Computed values

Formula  Space group  Theory  net magnetization [Bohr magnetons per atom]
Na₂Hg₂IrO₆  C2/m  DFT-r2SCAN  0.0
Rb4NaCe3S8  R-3m  r²SCAN+rVV10  0.1
Fr2LiMoF6  Fm-3m  r²SCAN+U  0.3
CeIn2  Imma  DFT-r2SCAN  0.5
Hf₃Zr₂Fe₂  C2/m  DFT-r2SCAN  0.0
Ba₂NpSbS₆  P4/mmm  r²SCAN+rVV10  0.0
ZnVP2O7  P-1  r²SCAN+U  0.0
Cu3Se2Cl2  P2/m  DFT-r2SCAN  0.0
Mg₁₄CrVO₁₆  P4/mmm  r²SCAN+U  0.0
Co₅IrPt₆  Immm  DFT-r2SCAN  1.1
Ce₄FeO₁₀  P2/c  r²SCAN+U  0.0
Ni₄PdSe₈  C2/m  DFT-r2SCAN  0.0